Calculated properties

Crystal  Space group  System  Functional  Volume [Å3/atom]
TaNb3C2N2  P3m1  -  r2SCAN meta-GGA  11.2
Al4Ga3InN2As6  Cm  -  DFT (PBEsol)  21.3
Ga2ZnCu2S5  Cm  ε_biax = +1.2% in the (010) plane  DFT (PBEsol)  18.8
VTiSi  P4/nmm  -  DFT-LDA  13.8